First-principles data

Calculations on BiAg3O4 [No. 215] with WC yield a density of states within about 0.2 eV of the Fermi level of 0.671 states/eV per atom.
With BEEF-vdW, we obtain for NiCo2Fe5 [No. 139] (+2% biaxial (001) strain at constant perpendicular cell length) a density of states within about 0.2 eV of the Fermi level of 0.840 states/eV per atom, a spin polarisation near the Fermi level of -63.98 % and a largest spin moment on one atom of 2.761 μB.
With OFR2, we obtain for ZnPtRhHf [No. 119] a density of states within about 0.2 eV of the Fermi level of 0.281 states/eV per atom and a mean Fermi velocity of 7.444 10⁵ m/s.
With HSE06, we obtain for Ag2Pd5Te [No. 107] (+2.4% [001] uniaxial strain) a density of states within about 0.2 eV of the Fermi level of 0.269 states/eV per atom, an energy relative to the unstrained cell of 2.257 meV/atom and a uniaxial stress, positive in tension of 1.532 GPa.
With PBEsol, we obtain for Ni2Sc [No. 227] (at p = 5 GPa) a density of states within about 0.2 eV of the Fermi level of 0.681 states/eV per atom.
Calculations on MnCdOS [No. 129] (fixed CdCoOS cell) with r2SCAN yield a density of states within about 0.2 eV of the Fermi level of 0.234 states/eV per atom, a spin polarisation near the Fermi level of 51.46 % and a largest spin moment on one atom of 4.173 μB.
With LDA (VWN), we obtain for TiPdNiGa [F-43m] a density of states within about 0.2 eV of the Fermi level of 0.843 states/eV per atom and a mean Fermi velocity of 2.810 10⁵ m/s.
With PBEsol, we obtain for ZnIr2Sc2 [No. 71] a density of states within about 0.2 eV of the Fermi level of 0.532 states/eV per atom.
Calculations on ordered Ta0.5Nb0.5Rh3 [No. 123] (biaxially strained by -1.5% in the (001) plane) with r2SCAN yield a density of states within about 0.2 eV of the Fermi level of 0.485 states/eV per atom, an energy relative to the unstrained cell of 10.20 meV/atom and a mean in-plane stress, positive in tension of -7.479 GPa.
With PBEsol, we obtain for Ti3Co4Al [P4/mmm] a density of states within about 0.2 eV of the Fermi level of 0.847 states/eV per atom, a spin polarisation near the Fermi level of 20.81 % and a largest spin moment on one atom of 0.649 μB.
Calculations on PtRh5 [No. 65] with PBEsol yield a density of states within about 0.2 eV of the Fermi level of 1.406 states/eV per atom, a shear modulus (Hill average) of 162.8 GPa, a Young's modulus (Hill average) of 412.4 GPa, a Poisson's ratio (Hill average) of 0.267, a longitudinal speed of sound in a polycrystal of 5.988 km/s and a transverse speed of sound in a polycrystal of 3.376 km/s.
Calculations on MoS2 [No. 166] with r2SCAN+D3(BJ) yield a density of states within about 0.2 eV of the Fermi level of 0.410 states/eV per atom, a mean Fermi velocity of 3.953 10⁵ m/s, a shear modulus (Hill average) of 40.62 GPa, a Young's modulus (Hill average) of 95.47 GPa, an elastic constant C11 of 174.4 GPa and an elastic constant C12 of -2.13 GPa. When MoS2 (phase not stated) is measured, the Young's modulus is 270 GPa (single and few-layer).
Calculations on NiSbSe4 [No. 12] (at p = 0.5 GPa) with r2SCAN+rVV10 yield a density of states within about 0.2 eV of the Fermi level of 0.613 states/eV per atom.
With PBEsol, we obtain for Au8In [I4/mmm] (-2.25% uniaxial strain along [110]) a density of states within about 0.2 eV of the Fermi level of 0.319 states/eV per atom, an energy relative to the unstrained cell of 1.004 meV/atom and a uniaxial stress, positive in tension of -0.574 GPa.
With r2SCAN, we obtain for Ga2CuPdCa [No. 119] (at p = 5 GPa) a density of states within about 0.2 eV of the Fermi level of 0.480 states/eV per atom.
With PBEsol, we obtain for AlTl8 [No. 139] a density of states within about 0.2 eV of the Fermi level of 0.455 states/eV per atom, a shear modulus (Hill average) of 6.76 GPa, a Young's modulus (Hill average) of 19.14 GPa, an elastic constant C11 of 40.84 GPa, an elastic constant C12 of 37.68 GPa and an elastic constant C13 of 34.58 GPa.
Calculations on CuMo2Nb3 [No. 123] with HSE06 yield a density of states within about 0.2 eV of the Fermi level of 0.666 states/eV per atom.
With r2SCAN, we obtain for rutile VO2 (strained +1.5% in shear between [110] and [001]) a density of states within about 0.2 eV of the Fermi level of 0.459 states/eV per atom, a spin polarisation near the Fermi level of 100 %, a largest spin moment on one atom of 1.119 μB, an energy relative to the unstrained cell of 0.897 meV/atom and a shear stress of 1.950 GPa.
Calculations on CrV2Ti [No. 225] with MS0 yield a density of states within about 0.2 eV of the Fermi level of 1.661 states/eV per atom and a mean Fermi velocity of 3.393 10⁵ m/s.
Calculations on Pd3Co2In2 [C2/m] with LDA yield a density of states within about 0.2 eV of the Fermi level of 0.912 states/eV per atom, a spin polarisation near the Fermi level of -51.07 % and a largest spin moment on one atom of 1.438 μB.
With PBEsol, we obtain for NiCaO [No. 131] (fixed CaNiN cell) (remark: doubtful: the average over energy may be far from the value at the Fermi level itself, and can even change the other way) a density of states within about 0.2 eV of the Fermi level of 0.370 states/eV per atom.
With WC, we obtain for Nb6Co [No. 139] a density of states within about 0.2 eV of the Fermi level of 1.068 states/eV per atom.
With HSE06, we obtain for AgCuZn4 [C2/m] a density of states within about 0.2 eV of the Fermi level of 0.170 states/eV per atom.
Calculations on ZrHfSe2Te2 [No. 8] with r2SCAN-L yield a density of states within about 0.2 eV of the Fermi level of 0.113 states/eV per atom.
With BEEF-vdW, we obtain for In2AuSrGe [No. 107] a density of states within about 0.2 eV of the Fermi level of 0.280 states/eV per atom.
Calculations on AgNi4Ir [No. 156] with PBEsol+SOC yield a density of states within about 0.2 eV of the Fermi level of 1.661 states/eV per atom, a largest spin moment on one atom of 0.670 μB and a largest orbital moment on one atom, in size of 0.072 μB.
Calculations on In3Ir4Fe [No. 123] (+2.4% biaxial (001) strain at constant perpendicular cell length) with r2SCAN yield a density of states within about 0.2 eV of the Fermi level of 0.370 states/eV per atom, a spin polarisation near the Fermi level of -30.29 %, a largest spin moment on one atom of 3.563 μB, an orbital moment of the most magnetic element of 0.103 μB, an energy relative to the unstrained cell of 23.30 meV/atom and a mean in-plane stress, positive in tension of 9.029 GPa.
Calculations on Si [Pm-3m] (+2.25% biaxial strain in the (001) plane, other dimensions held) with r2SCAN yield a density of states within about 0.2 eV of the Fermi level of 0.414 states/eV per atom and a mean Fermi velocity of 13.43 10⁵ m/s.
With optB88-vdW, we obtain for NiCoZr2Sb2 [No. 115] a density of states within about 0.2 eV of the Fermi level of 0.466 states/eV per atom.
With HSE06, we obtain for AuCr2N [No. 59] (remark: not the ground state; doubtful) a density of states within about 0.2 eV of the Fermi level of 0.598 states/eV per atom.
With PBEsol, we obtain for NiCu2In3 [P3m1] a density of states within about 0.2 eV of the Fermi level of 0.358 states/eV per atom.
Calculations on Zn4Pd3CuBa2 [No. 21] (-1% [100] uniaxial strain) with r2SCAN yield a density of states within about 0.2 eV of the Fermi level of 0.453 states/eV per atom, an energy relative to the unstrained cell of 0.319 meV/atom and a uniaxial stress, positive in tension of -0.349 GPa.